Task: estimate the PBE result for HfMo2N3 (C2/m) (C2/m order with 33% unlike pairs).
Answer: lattice constant a 12.54 Å, cell parameter along the b axis 2.955 Å, c-axis length 7.661 Å, density 10.67 g cm⁻³, average nearest-neighbor distance 2.192 Å and cell angle beta (conventional cell) 115.3 degrees

In experiments on TaMn2 (P63/mmc), a = 4.864, c = 7.943 Å (C14).
Task: estimate the PBEsol result for TaMn₂ (P6₃/mmc, no. 194).
Answer: lattice constant a 4.745 Å, c-axis length 7.791 Å, density 12.72 g cm⁻³ and average nearest-neighbor distance 2.475 Å

Q: What does PBE give for Ba2SrTi3O9 (Cmmm) (-2.25% uniaxial strain along [001])?
A: The lattice constant a is 5.687 Å, the cell parameter along the b axis is 17.05 Å, the c-axis length is 3.904 Å, the density is 5.702 g cm⁻³, the average nearest-neighbor distance is 2.142 Å and the shortest Ti nearest-neighbour distance is 1.952 Å.

Task: estimate the PBE result for ZrMn₄In₈ (I4/mmm, no. 139).
Answer: lattice constant a 9.555 Å and c-axis length 5.749 Å